- thortveitite (scandium disilicate): PET-OMAD-S (machine-learned potential) bulk modulus 164 GPa
- Na3AgF3Br in Pm-3m: hybrid DFT (HSE06) bulk modulus 36 GPa
- K2ZnGeO4 in I-4: SevenNet-l3i5 (machine-learned potential) bulk modulus 57 GPa
- Sr3Li2Mg2P4 in P-3m1: DFT-PBEsol bulk modulus 52 GPa
- HfN (hafnium nitride) in P63/mmc, #194: DFT-PBEsol bulk modulus 286 GPa [experimental value: HfN (rock salt, Fm-3m): bulk modulus = 306 GPa (from single-crystal elastic constants)]
- BeInAlSe4 in I-4, #82: PET-OMat-S (machine-learned potential) bulk modulus 39 GPa
- ScPtPdZn in I-4m2: DFT-PBEsol bulk modulus 161 GPa
- CsBaCO3F in P-6m2, #187: vdW-DF2 bulk modulus 39 GPa
- KAlPH in P63mc: PET-OMat-S (machine-learned potential) bulk modulus 39 GPa
- Ti4NiPd in Cmmm, #65: hybrid DFT (HSE06) bulk modulus 156 GPa
- Y3BiO2S4 in Cm: SevenNet-0 (machine-learned potential) bulk modulus 85 GPa
- Sc2TiNb3Mo3Ga3 in Cmm2, #35: PET-OMAD-S (machine-learned potential) bulk modulus 135 GPa